DFT results

PBEsol predicts that the (010) surface of TaWC2 in C2/m (6.2 Å film) has a WF of 4.46 eV.
PBE gives the (1 0 0) surface plane of niobium tungsten oxide (NbWO₄) in P-42₁m (thickness t = 7.4 Å) a WF of 4.78 eV.
rSCAN predicts that the B32 CdLi(1 1 1) surface (thickness t = 11.5 Å) has a WF of 3.90 eV.
PBEsol gives the BaPSe₃(0 1 0) surface in P2₁/c (thickness t = 4.1 Å) a WF of 4.36 eV.
r2SCAN predicts that the L11 CuNi(11-20) surface in R-3m (thickness t = 4.9 Å) (remark: doubtful) has a WF of 4.32 eV.
r2SCAN predicts that a (11-20) slab of CoPdNi intermetallic (around 8 angstroms thick, outermost palladium swapped out for indium) has a WF of 4.27 eV.
PBE predicts that the (11-20) surface plane of zirconium tungsten nitride (ZrWN₂) in P-6m2 (thickness t = 5.5 Å) has a WF of 3.21 eV.
LDA gives the (1 0 0) surface plane of RuNi intermetallic in C2/m (thickness t = 12.5 Å) a WF of 5.33 eV.
LDA gives the (10-11) surface plane of silver (Ag) in R-3m (thickness t = 9.8 Å) a WF of 4.87 eV. As measured, Ag (phase not stated) has a work function of 4.3 eV (average of many determinations).
PBE gives the rock-salt titanium nitride(0 0 1) surface (thickness t = 4.2 Å) a WF of 2.49 eV. As measured, TiN (Fm-3m) has a work function of 4.6 eV.
PBE predicts that the GeHfSi₃Ti(1 0 0) surface in C2 (thickness t = 4.3 Å) has a WF of 4.13 eV.
PBEsol gives the (10-11) surface of CaAl2Ge2 in P-3m1 (9.7 Å film) a WF of 4.24 eV.